{"compound": "Y replacing Zn at the 180° (21-30) DW in wurtzite-phase ZnO", "system": "an IDB* with a kink every 2½ cells, whose step moves those kinks, charge +1, one defect per 89 Å² of wall", "method": "r2SCAN+rVV10", "shortest bond of Y (at its best place at the wall) [Å]": 2.12, "Bader charge of Y (at its best place at the wall) [e]": 2.17, "shortest bond of Y (in its preferred domain) [Å]": 2.13, "Bader charge of Y (in its preferred domain) [e]": 2.16}